cubic Li2PdAl (F-43m) (partner: Al(111), face: (1 1 1)) was studied in DFT (r2SCAN), where its W_adh with Al(111) (DFT, r²SCAN) equals 1.38 J m⁻² and its r2SCAN wetting ratio with Al(111) equals 0.73.